Computed values

Q: What does transition-state theory on rev-vdW-DF2//r2SCAN+rVV10 give for the reaction N-AlMeCl* + NH3 → N-AlCl(NH2)* + CH4 (co-reactant's ligand exchange; following N-H* + AlMe2Cl → N-AlMeCl* + CH4; the grafted Al is bonded to one N and two NH2 of the surface) on β-Si₃N₄(0001), surface coverage 6.0 NH₂ nm⁻² and 6.0 NH nm⁻² (1.50 nm² cell) (remark: r2SCAN+rVV10 missed its lab check on barriers)?
A: The log rate (base 10, s⁻¹ per free site) with the gas at 1 Torr as the initial state, at 100 °C is -9.5, the log rate (base 10, s⁻¹ per free site) with the gas at 1 Torr as the initial state, at 200 °C is -6.7, the log rate (base 10, s⁻¹ per free site) with the gas at 1 Torr as the initial state, at 300 °C is -4.9, the log rate (base 10, s⁻¹ per free site) with the gas at 1 Torr as the initial state, at 400 °C is -3.6, the log₁₀ of the first-order rate constant for reaction from the adsorbed state, in s⁻¹, at 100 °C is -4.3 and the log₁₀ of the first-order rate constant for reaction from the adsorbed state, in s⁻¹, at 200 °C is -0.7.

Task: estimate the HSE06-D3(BJ)//r2SCAN+rVV10 result for the reaction O-H* + SiH2I2 → O-SiH2I* + HI on methylated a-SiO₂ slab modeling SiOCH, bearing 2.8 Si-CH₃ groups and 1.4 OH groups per nm² (1.45 nm² cell) (remark: r2SCAN+rVV10 missed its lab check on barriers; one patch of a glass that a learned potential made; the slab may have a lower form).
Answer: Ea from the adsorbed state 0.94 eV and transition-state energy relative to the separated reactants 0.09 eV

Task: estimate the transition-state theory on r2SCAN+rVV10 result for the reaction HfCp(NMe2)3 → C11H22HfN3* + H* (by C-H scission; HfCp(NMe2)3 = (cyclopentadienyl)tris(dimethylamido)hafnium) at a full inhibitor layer of CF3COOH (bound by CF3COOH → C2O2F3* + ½ H2; 6.3 per nm²), less one molecule per cell, on bare Ru(0001) (1.57 nm² cell, gas at 10 Pa) (remark: not checked against measurements; a product has no bond to the surface, and might desorb; with estimated vibrations).
Answer: log kb (base 10, backward reaction, s⁻¹) at 250 °C -2.9

Q: What does r2SCAN+rVV10//rev-vdW-DF2 give for the Mo(321) surface reaction step MoO₂Cl₂(s) + SiH₃(s) → MoO₂Cl(s) + SiH₃Cl(s), with (s) denoting an adsorbed surface species (remark: this method puts whole depositions too far uphill)?
A: The energy change of the surface reaction, each species adsorbed on its own is 1.32 eV.